1. Al3P2As in I-4m2, -0.5% biaxial strain in the (110) plane: PBEsol V/N 21.1 Å³/atom
2. LaRuNiP₂ (lanthanum ruthenium nickel phosphide) in I-4m2: r2SCAN V/N 17.1 Å³/atom
3. Zn₃MgNa₂Rb₂As₄ in Fmm2: r2SCAN+D3(BJ) V/N 24.4 Å³/atom
4. SrBaCsO₆I in R3: SevenNet-0 (machine-learned potential) V/N 19.5 Å³/atom